Ta replacing Ti at the (131) twin boundary in C54-phase TiSi2, substituting on the most open Ti site, one solute atom per 0.73 nm², with a the shortest axis and c the longest by r²SCAN (remark: not checked against measurements) => segregation energy from a substitutional site in bulk TiSi2 (negative if bound) 0.39 eV
W substituting for Ti at the coincidence interface of C54 TiSi2(001) with bcc Ta(110), one solute atom per 1.18 nm², matched at 6:15 surface cells, rotated by 10.7°, Ta strained by 1.6% and 0.2%, with a the shortest axis and c the longest by GGA-PBEsol (remark: not checked against measurements; an idealized interface, with no sites tried inside the Ta) => segregation energy from a substitutional site in bulk TiSi2 (negative if bound) (most stable site) -0.07 eV